DFT results

With HSE06 on r²SCAN geometries, we obtain for an O atom (bonded to 1 In, 2 Ga and 1 Zn at 1.86 to 2.43 Å) in a-InGaZnO4 cooled at a rate of 270 × 10¹² K/s (melt-quench model no. 8, without defects) (remark: such values missed their lab check; a learned potential made the glass) a quadrupole coupling C_Q of ¹⁷O of 3.61 MHz.